r²SCAN+rVV10 gives the reaction O-[C2H6ClSi]* + MoCl5 → O-MoCl4* + [C2H6ClSi]Cl at a full inhibitor layer of dichlorodimethylsilane (bound by SiMe2Cl2 + H* → SiC2H6Cl* + HCl; 2.8 per nm²) on amorphous SiO2 surface with an OH density of 4.1 nm⁻² (1.45 nm² cell) (remark: not checked against measurements; one patch of a glass that a learned potential made; the slab has a lower form) an adsorbed-product state energy with respect to the isolated reactants of -0.23 eV and a reaction energy to the fully separated products, referenced to the separated reactants of 0.22 eV.